Calculated properties

RPBE ΔSCF on r2SCAN+rVV10 geometries run on (2×2)-O/Ru(0001) (0.25 ML, hcp hollow), surface Ru atom (bonded to H and 9 Ru; 1.2 Å below the adsorbate-free surface's top heavy atom; one of 2 alike) beside intact adsorbed SiMe3(NEt2), coverage 0.99 per nm² (remark: its lab check passed, but had no case like this) finished: Ru 3d5/2 binding energy (referenced to the Fermi level, calibrated to one measured line) = 279.57 eV, binding energy offset of the ruthenium 3d5/2 photoemission peak from the substrate's own peak = -0.43 eV